Q: What does r2SCAN+rVV10 give for the GeS₂ (001)/Ag₂BaSnS₄ (010) interface?
A: The work of separation is 0.23 J/m², the shortest distance across is 3.22 Å and the interface dipole is -0.18 eV.

Q: What does r2SCAN+rVV10 give for the MoGe₂ (101)/Bi₄Ge₃O₁₂ (100) interface (remark: this method failed a lab check: work of separation)?
A: The work of separation is 1.49 J/m².